compound; system; functional; remark; result
reaction Ru(EtCp)(dmpd)* → Ru(CH3C(CH)CHC(CH2)CH3)(EtCp)* + H* on Ru(10-15); dmpd: 2,4-dimethylpentadienyl; rev-vdW-DF2; this method missed its lab check; "activation barrier from the adsorbed reactant 0.32 eV; energy of the transition state relative to the gas-phase reactant -3.80 eV"
isomerization of the cyclic adsorbate cyclo[C(C)CHCHCHCHCH]* to ring-opened CHCHCHCHCHCC* on Mo(110); -; r²SCAN+rVV10//rev-vdW-DF2; the same calculation in rev-vdW-DF2 missed its lab check; activation barrier from the adsorbed reactant 0.79 eV